{"formula": "complex of one oxygen vacancy and one added hydrogen atom near the boundary between an amorphous Al₂O₃ film and bixbyite-phase In₂O₃(001)", "case": "5.2 Å into the a-Al₂O₃ from interface 1", "xc": "r²SCAN", "remark": "one site in one model; shallow levels aren't counted; the passivant doesn't stay bonded at the defect; includes a wider rearrangement of the stack", "energetically favoured charge state throughout the energy gap of In₂O₃ in the bixbyite structure [e]": 3}
{"formula": "wurtzite Al₀.₆₇Sc₀.₃₃N with Ca on 6.25% of the cation sites and compensating vacancies on 2.08% of the N sites", "case": "zero stress, single Al₂₉Sc₁₆Ca₃N₄₇ SQS, homogeneous polarization switching via the nonpolar h-BN-like phase", "xc": "GGA-PBEsol", "remark": "not checked against measurements", "ferroelectric switching barrier [meV per formula unit]": 46.5, "ΔE between final and initial polarization states, E_final − E_initial, with dopants kept on their original sites [meV per formula unit]": 22.9, "spontaneous polarization Ps (half the switched charge along c) [μC cm⁻²]": 91.0}
{"formula": "a-InGaZnO (In:Ga:Zn = 1:3:2)", "case": "O atom (bonded to 1 Ga and 2 Zn at 1.82 to 1.97 Å), no defects, quench #7", "xc": "LAK on r2SCAN geometries", "remark": "such values missed their lab check; a learned potential made the glass", "oxygen-17 quadrupolar coupling C_Q [MHz]": 4.43}
{"formula": "Rh", "case": "substitutional Re atom (Re_Rh)", "xc": "RPBE", "remark": "the same calculation in PBEsol missed its lab check", "V_rel [Å³]": 0.5, "strain derivative of the formation energy under tensile biaxial strain in the (111) plane [meV/%]": -12, "strain derivative of the defect formation energy under uniaxial tension along [100] [meV/%]": -3}
{"formula": "TiCl₄(ads) → TiCl₃(ads) + Cl(ads) on Al-terminated γ-TiAl(110)", "xc": "rev-vdW-DF2", "remark": "this method puts whole depositions too far uphill", "reaction energy at infinite separation of the adsorbed species [eV]": 0.47}
{"formula": "4H-SiC", "case": "substitutional Al on the Si site complexed with a native C interstitial (Al_Si–Cᵢ), 4H polytype, charge 0, Cs symmetry, atom: the defect's C, with 1 C, 2 Si and 1 Al as neighbours", "xc": "r²SCAN", "largest wavenumber from the one-atom partial Hessian (rest of the lattice frozen) [cm^-1]": 1346, "middle principal Einstein frequency of the atom with the rest of the lattice held fixed [cm^-1]": 531, "Einstein wavenumber along the softest principal axis (all other atoms fixed) [cm^-1]": 438}
{"formula": "the gas-phase dissociative ionization e⁻ + ZnMe(OSiMe3) → Zn(OSiMe3) + CH3⁺ + 2 e⁻", "xc": "B2GP-PLYP-D3(BJ)//ωB97X-D3(BJ)", "remark": "not checked against measurements", "reaction threshold energy from thermochemistry at 0 K [eV]": 12.97}
{"formula": "amorphous In-Ga oxide (In:Ga = 1:5)", "case": "O atom (bonded to 1 In and 2 Ga at 1.85 to 2.13 Å) (the highest in coupling of 3 such), defect-free, quenched sample 2", "xc": "r2SCAN with semicore states", "remark": "such values missed their lab check; a learned potential made the glass", "oxygen-17 quadrupolar coupling C_Q [MHz]": 5.86}
{"formula": "monoclinic ZrO₂", "sg": "P2₁/c", "case": "interstitial Sn atom (Snᵢ), lowest-energy state along the hop path", "xc": "GGA-PBEsol", "remark": "a rival form or path lies close; not checked against measurements", "lowest principal elastic dipole moment at charge 0 (positive sign: defect expands the lattice) [eV]": 11.6, "median of the three elastic dipole tensor eigenvalues for the defect with charge 0 (positive when the crystal tends to expand) [eV]": 25.2, "elastic dipole tensor, max. principal value (q = 0, > 0 for expansion) [eV]": 28.5}
{"formula": "addition reaction RuOF₄ + NH₃ → Ru(NH₂)(OH)F₄ in the gas phase", "xc": "r2SCAN-D4//ωB97X-D3(BJ)", "remark": "not checked against measurements; spin-contaminated", "enthalpy of activation at 298 K (singlet pathway, from separated reactants) [kJ/mol]": 92.4}
{"formula": "GaN (wurtzite, P6_3mc)", "case": "stress-free, single domain", "xc": "r2SCAN+rVV10", "clamped-ion piezoelectric constant e33 [C/m²]": -0.87, "piezoelectric tensor component e33, internal-displacement contribution [C/m²]": 1.66, "C33 at fixed internal atomic coordinates [GPa]": 466}
{"formula": "gas-phase reaction IrCl(CO)2 + H2 → IrH(CO)2 + HCl", "xc": "PBE0-D3(BJ)", "remark": "not checked against measurements", "reaction enthalpy ΔHr at T = 298 K [kJ/mol]": 104.1, "ΔS_rxn at 298 K and 1 bar [J/(mol K)]": 33}